First-principles data

Calculations on N on O's site with added F near the interface of amorphous SiO2 on amorphous InGaZnO4 (model 2) (in the amorphous InGaZnO4, 3.5 Å away from interface 1) with r2SCAN (remark: one site in one model; includes a wider rearrangement of the stack; an unsure charge correction; not checked against measurements) yield a passivation reaction energy at the midgap Fermi level of amorphous InGaZnO4, chemical potential set by F2 molecules (negative if exothermic) of -4.49 eV and an energy change on passivation from HF, evolving 1/2 H2, with the Fermi level at midgap of amorphous InGaZnO4 (exothermic < 0) of -1.68 eV.